crystal  space group  theory  result
VCdKBr6  C2/c  r2SCAN+U+rVV10  distance to the next valence band of its spin 0.00 eV
Yb2Te2S2O13  P-1  r2SCAN  distance to the next valence band of its spin 0.02 eV
CrCs2H4F10  P21/c  r2SCAN+U  distance to the next valence band of its spin 0.00 eV; distance to the valence top of the other spin 1.54 eV
Sr4FeNbO8  Cmmm  r2SCAN+U  distance to the next valence band of its spin 0.48 eV
Co15O28  P-1  r2SCAN+U  distance to the next valence band of its spin 0.00 eV
Fe2Sr3O5Br2  I4/mmm  r2SCAN+U+rVV10  distance to the next valence band of its spin 0.00 eV
TlFe(CO3)2  R-3  r2SCAN+U  distance to the next valence band of its spin 0.00 eV
ReNd3O7  Cmcm  r2SCAN  distance to the next valence band of its spin 0.02 eV
CsNp3O9  P6/mmm  r2SCAN  distance to the next valence band of its spin 0.55 eV
CeNaRb2Br6  P21/c  r2SCAN+U  distance to the next valence band of its spin 0.00 eV; distance to the valence top of the other spin 1.55 eV
CuTa2O6 (copper(II) tantalate)  Immm  r2SCAN  distance to the next valence band of its spin 0.00 eV
Ba2FeScO5  P21/m  r2SCAN+U  distance to the next valence band of its spin 0.05 eV
Na2CeNpTe4  P2/m  r2SCAN+rVV10  distance to the next valence band of its spin 0.08 eV; distance to the valence top of the other spin 0.91 eV
SrCaCuP2O8  P-1  r2SCAN  distance to the next valence band of its spin 0.00 eV
MnAgBr3  C2/m  r2SCAN+U+rVV10  distance to the next valence band of its spin 0.02 eV
CoRbBr4  I41/amd  r2SCAN+U+rVV10  distance to the next valence band of its spin 0.01 eV